r2SCAN+rVV10 with HSE06 band edges predicts that a CuSbS2 (001)/BiCuS2 (001) stack has a valence-band offset (CuSbS2 minus BiCuS2) of 0.115 eV and a conduction-band offset (CuSbS2 minus BiCuS2) of 0.552 eV.
r2SCAN+rVV10 with HSE06 band edges gives a Gd2Ti2O7 (100)/monoclinic BiVO4 (010) stack (remark: 4f levels left out) a valence-band offset (Gd2Ti2O7 minus BiVO4) of -1.45 eV and a conduction-band offset (Gd2Ti2O7 minus BiVO4) of -0.0955 eV.
r2SCAN+rVV10 with HSE06 band edges predicts that P4/nmm ThOSe(001) on P63/mmc MoSe2(0001) has a valence-band offset (ThOSe minus MoSe2) of -0.893 eV and a conduction-band offset (ThOSe minus MoSe2) of -0.983 eV.
r2SCAN+rVV10 with HSE06 band edges gives a GaP (100)/LaCuOSe (101) stack a valence-band offset (GaP minus LaCuOSe) of 0.503 eV and a conduction-band offset (GaP minus LaCuOSe) of 0.0911 eV.